First-principles data

Q: What does DFT-r2SCAN give for Pb substituting for Al (next to 6 Al and 6 Co) in Co2Al5 (space group P63/mmc) (1 in 20)?
A: The substitution energy is 3.7 eV.

Task: estimate the DFT-r2SCAN result for Si substituting for Sb (site 2 of 2) in La4Sb3Bi (space group I4/mmm) (1 in 12).
Answer: substitution energy 2.4 eV

Task: estimate the r2SCAN+D3(BJ) result for Ga-site Si (Si(Ga)) (site 6 of 6) in Ga6AlP2As5 (space group Cm, no. 8) (1 in 12) (remark: doubtful).
Answer: substitution energy 1.7 eV

Q: What does DFT-PBEsol give for Se-site Br (Br(Se)) (site 1 of 2) in Y8Ge3TeSe4 (space group R-3m, no. 166) (1 in 8)?
A: The substitution energy is 1.4 eV.

Q: What does BEEF-vdW give for S-site Te (Te(S)) (site 3 of 3) in wurtzite-stannite Cu2HgSiS4 (1 in 16) (remark: doubtful: it includes the strain energy of another functional's geometry)?
A: The substitution energy is 1.0 eV.

Q: What does DFT-PBEsol give for Si-site Pb (Pb(Si)) in ScPd5Si (space group P4/mmm, no. 123) (1 in 4)?
A: The substitution energy is 2.9 eV.

Task: estimate the DFT-r2SCAN result for Ca-site La (La(Ca)) in CaRuO4 (space group I4_1/amd, no. 141) (1 in 6) (remark: doubtful).
Answer: substitution energy -1.5 eV

Task: estimate the PET-OMat-S (machine-learned potential) result for Al substituting for Co in CoGaGe (space group Pnma) (1 in 8).
Answer: substitution energy 1.2 eV

Task: estimate the optB86b-vdW result for Sb-site Ca (Ca(Sb)) (3-fold site) in orthorhombic Sb2S3 (1 in 16) (remark: doubtful: it includes the strain energy of another functional's geometry).
Answer: substitution energy -3.0 eV

Task: estimate the WC result for Ge substituting for Se in wurtzite MgSe (space group P63mc) (1 in 24) (remark: doubtful: it includes the strain energy of another functional's geometry).
Answer: substitution energy 4.9 eV

Q: What does rev-vdW-DF2 give for Si-site In (In(Si)) in Ge5Si (space group P31m, no. 157) (1 in 6) (remark: doubtful)?
A: The substitution energy is 0.5 eV.

Task: estimate the PET-MAD-S 1.6 (machine-learned potential) result for Sc substituting for Sr in SrYGa4 (space group I-4m2) (1 in 5).
Answer: substitution energy 0.1 eV

Task: estimate the DFT-r2SCAN result for N-site O (O(N)) (site 1 of 2) in In4N2PAs (space group P1, no. 1) (1 in 8).
Answer: substitution energy -2.7 eV

Q: What does DFT-HSE06 give for Fe substituting for Si in Nb5Si3 (space group P63/mcm) (1 in 12)?
A: The substitution energy is 3.4 eV.

Q: What does DFT-HSE06 give for Sc substituting for Y in YCu2Zn3 (space group P6/mmm) (1 in 6)?
A: The substitution energy is 0.5 eV.

Q: What does DFT-r2SCAN give for C-site P (P(C)) (next to 2 Nb, 2 Ta and 2 Ti) in Ti2TaNbC4 (space group I4/mmm, no. 139) (1 in 16)?
A: The substitution energy is 1.9 eV.

Q: What does MACE-MPA-0 (machine-learned potential) give for Se-site Cd (Cd(Se)) (site 1 of 2) in ε-InSe (1 in 16) (remark: doubtful: it includes the strain energy of another functional's geometry)?
A: The substitution energy is 2.1 eV.

Q: What does MACE-MPA-0 (machine-learned potential) give for Cu substituting for Ir in L12 TiIr3 (space group Pm-3m) (1 in 24)?
A: The substitution energy is 0.8 eV.

Task: estimate the DFT-PBEsol result for Ti-site Zr (Zr(Ti)) in Ti2Pd5 (space group P-1, no. 2) (1 in 8).
Answer: substitution energy -0.2 eV

Q: What does DFT (LDA) give for Cu substituting for Sn (6-fold site) in Sn3O4 (space group P21/c) (1 in 12) (remark: doubtful: it includes the strain energy of another functional's geometry)?
A: The substitution energy is 4.9 eV.

Q: What does DFT (LDA) give for O-site F (F(O)) (2-fold site) in Ba5V5O14 (space group P-3m1, no. 164) (1 in 14) (remark: doubtful: it includes the strain energy of another functional's geometry)?
A: The substitution energy is 0.4 eV.

Task: estimate the DFT-HSE06 result for B-site Cl (Cl(B)) in Ta3B2 (space group P4/mbm, no. 127) (1 in 12) (remark: doubtful: it includes the strain energy of another functional's geometry).
Answer: substitution energy 4.2 eV

Task: estimate the DFT-PBEsol result for Cu substituting for Si (next to 2 Ge and 8 W) in W10GeSi5 (space group C2) (1 in 10).
Answer: substitution energy 0.2 eV

Q: What does DFT-HSE06 give for Ag-site Li (Li(Ag)) in AgInGa2 (space group P4/mmm, no. 123) (1 in 8) (remark: doubtful)?
A: The substitution energy is -0.6 eV.

Q: What does DFT-r2SCAN give for Hg substituting for In (site 2 of 2) in Rb4In2S5 (space group P-1) (1 in 8)?
A: The substitution energy is 2.9 eV.

Q: What does mBEEF give for Hg-site Sb (Sb(Hg)) in Li2HgBr4 (space group P-42m, no. 111) (1 in 4) (remark: doubtful: it includes the strain energy of another functional's geometry)?
A: The substitution energy is 1.8 eV.

Q: What does MACE-MPA-0 (machine-learned potential) give for As-site Si (Si(As)) (site 2 of 2) in Ga5N2PAs2 (space group R3m, no. 160) (1 in 8)?
A: The substitution energy is 1.1 eV.

Task: estimate the DFT-r2SCAN result for Te-site I (I(Te)) (next to 4 Pb and 2 Sn) in PbSnSTe (space group P-1, no. 2) (1 in 8) (remark: doubtful: it includes the strain energy of another functional's geometry).
Answer: substitution energy 0.1 eV

Task: estimate the DFT-PBEsol result for N substituting for C in Sc8C3Se3O (space group R-3m) (1 in 6).
Answer: substitution energy -2.3 eV

Task: estimate the DFT-HSE06 result for Au substituting for Ag (14-fold site) in La4PdAg3 (space group P4/mmm) (1 in 12) (remark: doubtful: it includes the strain energy of another functional's geometry).
Answer: substitution energy -1.1 eV

Task: estimate the DFT-r2SCAN result for In-site Na (Na(In)) in rock-salt InTe (1 in 16).
Answer: substitution energy -1.3 eV

Task: estimate the DFT-PBEsol result for In-site Al (Al(In)) in Pt4Pd5In4 (space group P-1, no. 2) (1 in 8).
Answer: substitution energy -0.9 eV